Calculated properties

formula  space group  theory  energy of formation [eV per atom]
Zr2ScB6  R-3m  PET-OMAD-S (machine-learned potential)  -1.04
HfNb3C4  Pm-3m  PET-OMAD-S (machine-learned potential)  -0.74